Computed values

GaAl$_{7}$N$_{8}$ (No. 8), silver on the aluminum site, ordered-alloy cell, site 2a, N coordination number 4, mean interatomic distance to these N atoms 1.90 Å by r2SCAN with HSE06 band edges (remark: such peaks were too low in GaN) -> E$_{em}$ (radiative h⁺ capture, initial charge -2) 2.15 eV
luzonite Ga$_{3}$AlAs$_{4}$, antimony on the gallium site, alloy with an ordered atomic arrangement by r2SCAN with HSE06 band edges (remark: such peaks were too low in GaN) -> PL peak position for radiative electron capture by the +2 charge state 0.80 eV
cubic zinc telluride, lead on the zinc site by r2SCAN+rVV10 with HSE06 band edges (remark: such peaks were too low in GaN) -> PL peak position for radiative electron capture by the +1 charge state 1.44 eV
zinc-blende ZnS, boron interstitial by r2SCAN with HSE06 band edges (remark: a lower state may be missing; an unsure finite-size correction; such peaks were too low in GaN) -> PL peak position for radiative electron capture by the +3 charge state 1.31 eV
stibnite antimony(III) sulfide (No. 62), tantalum on the antimony site, Wyckoff 4c, CN = 5 (S), d$_{avg}$ = 2.70 Å by r2SCAN+rVV10 with HSE06 band edges (remark: a lower state may be missing; such peaks were too low in GaN) -> E$_{em}$ (radiative h⁺ capture, initial charge +1) 1.06 eV
MgZn$_{7}$Se$_{8}$ (No. 216), arsenic on the selenium site, ordered alloy, 16e site, 4 Zn neighbours at a mean 2.47 Å by r2SCAN with HSE06 band edges (remark: such peaks were too low in GaN; this method missed its lab check on levels) -> PL peak position for radiative electron capture by the 0 charge state 1.51 eV
α-tellurium(IV) oxide, calcium on the tellurium site by r2SCAN with HSE06 band edges (remark: such peaks were too low in GaN) -> PL peak position for radiative electron capture by the 0 charge state 1.20 eV
GaAl$_{3}$P$_{4}$ (No. 215), nickel on the gallium site, alloy with an ordered atomic arrangement by r2SCAN with HSE06 band edges (remark: such peaks were too low in GaN; this method missed its lab check on levels) -> PL peak position for radiative electron capture by the 0 charge state 1.04 eV
MgZn$_{3}$Se$_{4}$ (No. 215), iridium on the magnesium site, alloy with an ordered atomic arrangement by r2SCAN with HSE06 band edges (remark: such peaks were too low in GaN) -> PL peak position for radiative electron capture by the +1 charge state 1.32 eV
ScAl$_{7}$N$_{8}$ (No. 8), gold on the scandium site, alloy with an ordered atomic arrangement by r2SCAN with HSE06 band edges (remark: such peaks were too low in GaN) -> PL peak position for radiative electron capture by the 0 charge state 2.40 eV
lead zirconium oxide (No. 55), cobalt interstitial by r2SCAN with HSE06 band edges (remark: a lower state may be missing; such peaks were too low in GaN) -> E$_{em}$ (radiative h⁺ capture, initial charge +1) 0.96 eV
YAG (yttrium aluminum garnet) (No. 230), silver on the yttrium site by r2SCAN with HSE06 band edges (remark: such peaks were too low in GaN) -> PL peak position for radiative electron capture by the -1 charge state 2.07 eV
Ga$_{7}$AlAs$_{8}$ (No. 216), niobium on the gallium site, ordered-alloy cell, site 4a, As coordination number 4, mean interatomic distance to these As atoms 2.46 Å by r2SCAN with HSE06 band edges (remark: such peaks were too low in GaN) -> PL peak position for radiative electron capture by the +1 charge state 1.03 eV
trigonal yttrium oxide fluoride, vanadium on the yttrium site by r2SCAN with HSE06 band edges (remark: such peaks were too low in GaN; this method missed its lab check on levels) -> PL peak position for radiative electron capture by the +1 charge state 1.94 eV
2H-MoSe2 (P63/mmc), Cd on Mo's site by r2SCAN+rVV10 with HSE06 band edges (remark: such peaks were too low in GaN) -> E$_{em}$ (radiative h⁺ capture, initial charge -2) 1.01 eV
InAl$_{7}$N$_{8}$ (No. 8), lead on the aluminum site, ordered-alloy cell, site 2a, N coordination number 4, mean interatomic distance to these N atoms 1.91 Å by r2SCAN with HSE06 band edges (remark: such peaks were too low in GaN; this method missed its lab check on levels) -> E$_{em}$ (radiative h⁺ capture, initial charge 0) 2.13 eV
c-boron monoarsenide, gold on the boron site by r2SCAN with HSE06 band edges (remark: such peaks were too low in GaN) -> E$_{em}$ (radiative h⁺ capture, initial charge -1) 0.94 eV
Zn$_{4}$SeS$_{3}$ (No. 215), rhenium on the zinc site, alloy with an ordered atomic arrangement by r2SCAN with HSE06 band edges (remark: such peaks were too low in GaN) -> PL peak position for radiative electron capture by the +2 charge state 2.03 eV
ferroelectric lithium metatantalate (No. 161), gold on the tantalum site by r2SCAN with HSE06 band edges (remark: a charge may not be stable; such peaks were too low in GaN) -> E$_{em}$ (radiative h⁺ capture, initial charge -1) 1.66 eV
monoclinic arsenic(III) selenide, platinum interstitial by r2SCAN+rVV10 with HSE06 band edges (remark: a lower state may be missing; such peaks were too low in GaN) -> PL peak position for radiative electron capture by the +2 charge state 0.78 eV
InAlP2 (P-4m2), Pd on Al's site by r2SCAN with HSE06 band edges (remark: such peaks were too low in GaN) -> PL peak position for radiative electron capture by the 0 charge state 1.18 eV
ZrSiO4 (I41/amd), Cd on Si's site by r2SCAN with HSE06 band edges (remark: such peaks were too low in GaN) -> PL peak position for radiative electron capture by the -1 charge state 3.66 eV
InAl$_{3}$P$_{4}$ (No. 215), iron on the indium site, alloy with an ordered atomic arrangement by r2SCAN with HSE06 band edges (remark: such peaks were too low in GaN; this method missed its lab check on levels) -> E$_{em}$ (radiative h⁺ capture, initial charge -1) 1.29 eV
hafnium zirconate (No. 65), copper on the zirconium site by r2SCAN with HSE06 band edges (remark: such peaks were too low in GaN; this method missed its lab check on levels) -> PL peak position for radiative electron capture by the -1 charge state 2.49 eV
bixbyite dysprosium(III) oxide, lead on the dysprosium site, Wyckoff 8a site, 6-fold coordinated by O, mean neighbour distance 2.28 Å by r2SCAN with HSE06 band edges (remark: such peaks were too low in GaN; this method missed its lab check on levels) -> PL peak position for radiative electron capture by the +1 charge state 1.49 eV
tetragonal germanium oxide, manganese interstitial by r2SCAN with HSE06 band edges (remark: a lower state may be missing; an unsure finite-size correction; such peaks were too low in GaN) -> E$_{em}$ (radiative h⁺ capture, initial charge +2) 1.25 eV
MgZnSe$_{2}$ (No. 115), tin on the zinc site, alloy with an ordered atomic arrangement by r2SCAN+rVV10 with HSE06 band edges (remark: such peaks were too low in GaN) -> E$_{em}$ (radiative h⁺ capture, initial charge 0) 1.19 eV
alpha-Ga2O3 (R-3c), interstitial Ag by r2SCAN with HSE06 band edges (remark: a lower state may be missing; such peaks were too low in GaN) -> PL peak position for radiative electron capture by the +2 charge state 1.59 eV
MgZnO$_{2}$ (No. 26), silicon on the oxygen site, ordered alloy, Wyckoff position 2a, neighbors: 2 Mg + 2 Zn, mean distance 1.98 Å by r2SCAN with HSE06 band edges (remark: an unsure finite-size correction; a charge may not be stable; such peaks were too low in GaN) -> E$_{em}$ (radiative h⁺ capture, initial charge +3) 1.43 eV
Mg$_{3}$CdTe$_{4}$ (No. 215), tungsten on the magnesium site, alloy with an ordered atomic arrangement by r2SCAN+rVV10 with HSE06 band edges (remark: such peaks were too low in GaN) -> PL peak position for radiative electron capture by the +2 charge state 1.39 eV